Task: estimate the r²SCAN result for N at the Σ19 (116)[1-10] symmetric tilt grain boundary in bcc W (most stable interstitial site, one solute atom per 0.62 nm²) (remark: this method missed its lab check).
Answer: segregation energy from an interstitial site in bulk W (negative if bound) -2.78 eV